* oxygen at the asymmetric Σ75 (3 -4 0)/(2 -11 10) grain boundary with 52.2° misorientation in body-centered cubic tungsten, putative ground state, 2.66 solutes/nm²: RPBE (remark: not checked against measurements; the solute changed the boundary's structure; a lower structure may exist) average segregation energy per solute atom, referenced to the solute's most stable site in bulk W (negative = bound) -3.23 eV